First-principles data

Compound & Symmetry & Case & Method & Result \\
\hline
BiRhS & Pca21 & temperature: 300 & Boltzmann equation in PET-OMAD (on a structure that the potential relaxed and DFT didn't) & directionally averaged lattice contribution to the thermal conductivity at 300 K (MLFF + BTE) 17.80 W/(m K); largest eigenvalue of the κ_l tensor at 300 K (MLIP + BTE) 18.50 W/(m K); lowest directional lattice thermal conductivity at 300 K from the Boltzmann transport equation with a machine-learning interatomic potential 16.6 W/(m K); lattice thermal conductivity anisotropy ratio κ_max/κ_min at 300 K (BTE, machine-learned potential) 1.11; mean phonon thermal conductivity κ_ph at 300 K for isotopically pure material (Boltzmann transport, machine-learned force field) 17.80 W/(m K); average phonon linewidth-to-frequency ratio at 300 K from the Boltzmann transport equation with a machine-learned interatomic potential 0.5 % \\
RuCu4Al7 & R-3m & - & r2SCAN & magnetic moment per atom 0.00 μB/atom \\
WSi2P4 & P63/mmc & - & r2SCAN+rVV10 & crystal density 4.63 g/cm³; energy above the convex hull of competing phases -18 meV atom⁻¹; E_coh 4.90 eV per atom \\
Cu2Tl3Se3 & P4mm & - & r2SCAN & average volume per atom 24.6 Å^3/atom \\